Computed values

fluorinated bixbyite In2O3(111) with 3.4 F/nm², reaction In(NH3)* + 3 F* → In vacancy + InF3(NH3)(g) at a top In atom (originally bonded to 3 O and 3 F), A = 1.78 nm² per surface cell
functional: RPBE//r2SCAN+rVV10
remark: not checked against measurements; a state may be metastable
desorption energy of the volatile etch product: 2.89 eV

a-HfO2 surface, F surface density 6.7 nm⁻², reaction Hf(NH3)2* + 4 F* → Hf vacancy + HfF4(NH3)2(g) at a top Hf atom (originally bonded to 5 F and 1 O), A = 1.19 nm² per surface cell
functional: rev-vdW-DF2//r2SCAN+rVV10
remark: not checked against measurements; a state may be metastable; one patch of a glass that a learned potential made; the surface is metastable, as it has a lower form
desorption energy of the volatile etch product: 3.61 eV

α-AlF3(01-12) with one added AlF3 unit, reaction Al(Me2amd)* + 2 F* → AlF2(Me2amd)(g) (Me2amd = N,N'-dimethylacetamidinate) at the added Al atom (originally bonded to 5 F), 1.92 nm² cell
functional: RPBE//r2SCAN+rVV10
remark: not checked against measurements; a state may be metastable
desorption energy of the volatile etch product: 0.84 eV

fluorinated α-phase Al2O3(0001) with 15.3 F per square nanometre, reaction Al(HCOO)3* → Al vacancy + Al(HCOO)3(g) at a top Al atom (originally bonded to 3 O and 3 F), A = 1.37 nm² per surface cell
functional: HSE06-D3(BJ)//r2SCAN+rVV10
remark: not checked against measurements
desorption energy of the volatile etch product: 2.93 eV